formula; symmetry; functional; result
scandium(III) selenide (Sc₂Se₃); R3̄m, #166; r²SCAN+SOC; "SOC-induced valence-band spin splitting 0.00 meV; linear spin-splitting coefficient for holes 0.00 eV Å; CB spin splitting 0.00 meV; linear spin-splitting coefficient of the conduction band 0.00 eV Å"
Rb₃AcBi₂O₆; P3̄m1, #164; r²SCAN+SOC; "SOC-induced valence-band spin splitting 0.00 meV; linear spin-splitting coefficient for holes 0.00 eV Å; CB spin splitting 0.00 meV; linear spin-splitting coefficient of the conduction band 0.00 eV Å"
Ag₂AsHSe₄; P1, #1; r²SCAN+SOC; "SOC-induced valence-band spin splitting 45 meV; CB spin splitting 6 meV; linear spin-splitting coefficient of the conduction band 0.34 eV Å"
NaAs₄O₆Br; Pnma, #62; r²SCAN+SOC; "SOC-induced valence-band spin splitting 0.00 meV; linear spin-splitting coefficient for holes 0.00 eV Å; CB spin splitting 0.00 meV; linear spin-splitting coefficient of the conduction band 0.00 eV Å"
NaPbO(AsO4); C2/c; r²SCAN+SOC; "SOC-induced valence-band spin splitting 0.00 meV; linear spin-splitting coefficient for holes 0.00 eV Å; CB spin splitting 0.00 meV; linear spin-splitting coefficient of the conduction band 0.00 eV Å"
K₆GaAs₃; P2₁/m, #11; r²SCAN+SOC; "SOC-induced valence-band spin splitting 0.00 meV; linear spin-splitting coefficient for holes 0.00 eV Å; CB spin splitting 0.00 meV; linear spin-splitting coefficient of the conduction band 0.00 eV Å"
C₁₈H₁₂Br₂; P2₁/c, #14; r²SCAN+SOC; "SOC-induced valence-band spin splitting 0.00 meV; linear spin-splitting coefficient for holes 0.00 eV Å; CB spin splitting 0.00 meV; linear spin-splitting coefficient of the conduction band 0.00 eV Å"
C14H13BrN2OS; P-1; r²SCAN+SOC; "SOC-induced valence-band spin splitting 0.00 meV; linear spin-splitting coefficient for holes 0.00 eV Å; CB spin splitting 0.00 meV; linear spin-splitting coefficient of the conduction band 0.00 eV Å"
monoclinic niobium oxyphosphate; P2₁/c, #14; r²SCAN+SOC; "SOC-induced valence-band spin splitting 0.00 meV; linear spin-splitting coefficient for holes 0.00 eV Å; CB spin splitting 0.00 meV; linear spin-splitting coefficient of the conduction band 0.00 eV Å"
NH₄H₂PO₃; P2₁/c, #14; r²SCAN+SOC; "SOC-induced valence-band spin splitting 0.00 meV; linear spin-splitting coefficient for holes 0.00 eV Å; CB spin splitting 0.00 meV; linear spin-splitting coefficient of the conduction band 0.00 eV Å"
magnesium aluminate (MgAl₂O₄); Pnma, #62; r²SCAN+SOC; "SOC-induced valence-band spin splitting 0.00 meV; linear spin-splitting coefficient for holes 0.00 eV Å; CB spin splitting 0.00 meV; linear spin-splitting coefficient of the conduction band 0.00 eV Å"
Lu(IO₃)F₂; C2, #5; r²SCAN+SOC; "SOC-induced valence-band spin splitting 0.00 meV; linear spin-splitting coefficient for holes 0.07 eV Å; CB spin splitting 130 meV; linear spin-splitting coefficient of the conduction band 0.45 eV Å"
KLaPo₂; R3̄m, #166; r²SCAN+SOC; "SOC-induced valence-band spin splitting 0.00 meV; linear spin-splitting coefficient for holes 0.00 eV Å; CB spin splitting 0.00 meV; linear spin-splitting coefficient of the conduction band 0.00 eV Å"
LiAg2RhBr6; R3; r²SCAN+SOC; "SOC-induced valence-band spin splitting 7 meV; linear spin-splitting coefficient for holes 0.12 eV Å; CB spin splitting 20 meV"
CN; Pnnm, #58; r²SCAN+SOC; "SOC-induced valence-band spin splitting 0.00 meV; linear spin-splitting coefficient for holes 0.00 eV Å; CB spin splitting 0.00 meV; linear spin-splitting coefficient of the conduction band 0.00 eV Å"
Li₆US₆; R3̄m, #166; r²SCAN+SOC; "SOC-induced valence-band spin splitting 0.00 meV; linear spin-splitting coefficient for holes 0.00 eV Å; CB spin splitting 0.00 meV; linear spin-splitting coefficient of the conduction band 0.00 eV Å"
BaCdB2O5; C2; r²SCAN+SOC; "SOC-induced valence-band spin splitting 19 meV; CB spin splitting 0.00 meV"
Cs₂TlIn₃F₁₂; R3̄m, #166; r²SCAN+SOC; "SOC-induced valence-band spin splitting 0.00 meV; linear spin-splitting coefficient for holes 0.00 eV Å; CB spin splitting 0.00 meV; linear spin-splitting coefficient of the conduction band 0.00 eV Å"
C₁₆H₁₆BrNO₄; Cc, #9; r²SCAN+SOC; "SOC-induced valence-band spin splitting 6 meV; CB spin splitting 0.00 meV"
Cs₆OBr₄; R3̄c, #167; r²SCAN+SOC; "SOC-induced valence-band spin splitting 0.00 meV; linear spin-splitting coefficient for holes 0.00 eV Å; CB spin splitting 0.00 meV; linear spin-splitting coefficient of the conduction band 0.00 eV Å"
Tl2CdSnSe4; I-42m; r²SCAN+SOC; "SOC-induced valence-band spin splitting 0.00 meV; CB spin splitting 0.00 meV"
Cs₃K₃CdCl₈; R3̄m, #166; r²SCAN+SOC; "SOC-induced valence-band spin splitting 0.00 meV; linear spin-splitting coefficient for holes 0.00 eV Å; CB spin splitting 0.00 meV; linear spin-splitting coefficient of the conduction band 0.00 eV Å"
Lu(SeO₃)Cl; Pnma, #62; r²SCAN+SOC; "SOC-induced valence-band spin splitting 0.00 meV; linear spin-splitting coefficient for holes 0.00 eV Å; CB spin splitting 0.00 meV; linear spin-splitting coefficient of the conduction band 0.00 eV Å"
RbMgSn; C2/m; r²SCAN+SOC; "SOC-induced valence-band spin splitting 0.00 meV; linear spin-splitting coefficient for holes 0.00 eV Å; CB spin splitting 0.00 meV; linear spin-splitting coefficient of the conduction band 0.00 eV Å"
Na₂AgScCl₆; R3, #146; r²SCAN+SOC; "SOC-induced valence-band spin splitting 5 meV; linear spin-splitting coefficient for holes 0.09 eV Å; CB spin splitting 0.00 meV"
C₁₈H₁₅ClN₂O₂; P1̄, #2; r²SCAN+SOC; "SOC-induced valence-band spin splitting 0.00 meV; linear spin-splitting coefficient for holes 0.00 eV Å; CB spin splitting 0.00 meV; linear spin-splitting coefficient of the conduction band 0.00 eV Å"
La₃In₅O₁₂; Ia3̄d, #230; r²SCAN+SOC; "SOC-induced valence-band spin splitting 0.00 meV; linear spin-splitting coefficient for holes 0.00 eV Å; CB spin splitting 0.00 meV; linear spin-splitting coefficient of the conduction band 0.00 eV Å"
Ag₂Ge₃Te₄; C2/m, #12; r²SCAN+SOC; "SOC-induced valence-band spin splitting 0.00 meV; linear spin-splitting coefficient for holes 0.00 eV Å; CB spin splitting 0.00 meV; linear spin-splitting coefficient of the conduction band 0.00 eV Å"
KNaLiPS₄; I4̄, #82; r²SCAN+SOC; "SOC-induced valence-band spin splitting 0.00 meV; CB spin splitting 0.00 meV"
In₂(CN₂)₃; R3̄c, #167; r²SCAN+SOC; "SOC-induced valence-band spin splitting 0.00 meV; linear spin-splitting coefficient for holes 0.00 eV Å; CB spin splitting 0.00 meV; linear spin-splitting coefficient of the conduction band 0.00 eV Å"
La₅As₂O₁₀Cl; C2/m, #12; r²SCAN+SOC; "SOC-induced valence-band spin splitting 0.00 meV; linear spin-splitting coefficient for holes 0.00 eV Å; CB spin splitting 0.00 meV; linear spin-splitting coefficient of the conduction band 0.00 eV Å"
In3Al2F9; R-3c; r²SCAN+SOC; "SOC-induced valence-band spin splitting 0.00 meV; linear spin-splitting coefficient for holes 0.00 eV Å; CB spin splitting 0.00 meV; linear spin-splitting coefficient of the conduction band 0.00 eV Å"